## hydroxylated monoclinic HfO2(-111), with 2.3 terminal OH and 2.3 bridging OH per nm², reaction O-H* + Ta(NMe2)5 → O-Ta(NMe2)4* + HNMe2 (first ligand exchange), 1.31 nm² cell
ωB97M-V//r2SCAN+rVV10 results
remark: not checked against measurements
adsorption energy prior to reaction, negative for binding: -1.62 eV
energy of the separated products relative to the separated reactants: -1.21 eV
reaction energy at the most stable site found, from separated reactants to separated products: -2.59 eV
energy change from separated reactants to products still adsorbed on the surface: -2.12 eV
energy cost of desorbing the gaseous product from the surface: 0.92 eV